First-principles data

compound & symmetry & method & remark & formation energy [eV per atom] \\
\hline
Ga$_5$AlSb$_4$As$_2$ & P3m1 & PBEsol & - & -0.05 \\
KBrF2 & R-3m & HSE06 & - & -1.83 \\
NbIrCuAl & F$\bar{4}$3m & PET-OMat-S (machine-learned potential) & - & -0.47 \\
CdHfF6 & Fm-3m & r2SCAN & - & -3.51 \\
ScPd$_2$Ga & P4/mmm & PBEsol & - & -0.79 \\
Y$_4$Rh$_4$PbSi$_3$ & I4mm & LDA & doubtful: it includes the strain energy of another functional's geometry & -0.90 \\
CoInO4 & P21/c & r2SCAN & - & -1.12 \\
K$_3$LaBr$_6$ & C2/m & r²SCAN+D3(BJ)-ATM & doubtful: it includes the strain energy of another functional's geometry & -2.25 \\
MgPb$_2$SSe$_2$ & Cmc2$_1$ & SCAN & doubtful: it includes the strain energy of another functional's geometry & -0.87 \\
Pb$_4$P$_2$IBr & P2/m & PET-MAD-S 1.6 (machine-learned potential) & - & -0.46 \\
SnB2O3H2 & P31m & RPA@r²SCAN & - & -1.50 \\
Mn$_2$AlPd$_9$ & P$\bar{3}$m1 & r²SCAN+rVV10 & - & -0.45 \\